DFT results

formula  system  functional  remark  ionization potential (IP) [eV]
Ga4TeSe3  sheet  HSE06@PBE  doubtful  6.00